DFT results

When the Al interstitial in zinc-blende boron nitride (charge +1) is calculated with r2SCAN meta-GGA, the Al–N distance to the 3 nearest N neighbors is 1.76 Å, the spring constant along the Al–N axis for each of the 3 nearest N atoms is 21.3 eV/Å², the d(Al–N) for the 4th nearest N atom is 1.79 Å and the k_stretch(Al–N) for the 4th nearest N is 17.8 eV/Å².